Simulation summary

crystal; symmetry; functional; remark; result
BrCLa2; R-3m, #166; r2SCAN+rVV10; -; "energy given off on taking up solid Al 0.75 eV per Al atom; mass that the first step takes up as Al 7.3 %"
Al3Zr; P4/mmm, #123; r2SCAN; -; "energy given off on taking up solid Al 0.00 eV per Al atom; mass that the first step takes up as Al 0.0 %"
NiSi2; Fm-3m, #225; r2SCAN; -; "energy given off on taking up solid Al 0.76 eV per Al atom; mass that the first step takes up as Al 11.7 %"
B4InSc3; P-6m2, #187; r2SCAN; the crystal is unstable; energy given off on taking up solid Al 0.76 eV per Al atom
D019 Ni3Zr; P6_3/mmc, #194; r2SCAN; -; "energy given off on taking up solid Al 1.11 eV per Al atom; mass that the first step takes up as Al 15.1 %"
TaVC; P3m1; r2SCAN; the crystal is unstable; energy given off on taking up solid Al 0.99 eV per Al atom
B2DyTc; Pnma, #62; r2SCAN; -; "energy given off on taking up solid Al 0.73 eV per Al atom; mass that the first step takes up as Al 7.2 %"
Al6Ni3Zn; P-3m1, #164; r2SCAN; the crystal is unstable; energy given off on taking up solid Al 0.09 eV per Al atom
FeB-type HfSi; -; r2SCAN; -; "energy given off on taking up solid Al 0.01 eV per Al atom; mass that the first step takes up as Al 39.2 %"
OSn2Ti6; P-3m1, #164; r2SCAN; -; "energy given off on taking up solid Al 0.63 eV per Al atom; mass that the first step takes up as Al 11.6 %"
In7Pd3; Im-3m, #229; r2SCAN; -; "energy given off on taking up solid Al 0.33 eV per Al atom; mass that the first step takes up as Al 7.2 %"
Si3Zr; Cmcm, #63; r2SCAN; the crystal is unstable; energy given off on taking up solid Al 0.18 eV per Al atom
Al2NiZn; P4_2/mnm, #136; r2SCAN; the crystal is unstable; energy given off on taking up solid Al 0.27 eV per Al atom
B4Hf3In; P-6m2, #187; r2SCAN; the crystal is unstable; energy given off on taking up solid Al 0.55 eV per Al atom
Heusler AlNi2Ta; -; r2SCAN; the crystal is unstable; energy given off on taking up solid Al 1.02 eV per Al atom
DyGe2Ni; Immm, #71; r2SCAN; the crystal is unstable; energy given off on taking up solid Al 0.54 eV per Al atom